Within r²SCAN+rVV10, the reaction AsH3(g) → AsH2* + H* (dissociative adsorption; AsH2 goes to the Al atom and H to the As atom) at two bonded surface atoms (bare Al and bare As) on clean GaAs(110) (1.35 nm² cell) is found to have a TS distance between the As and Al atoms that become bonded of 2.55 Å, a TS distance between the H and As atoms that become bonded of 1.82 Å, a TS bond length of the As–H bond that is cleaved of 2.09 Å and a lower limit of the transition-state imaginary frequency of 506 1/cm.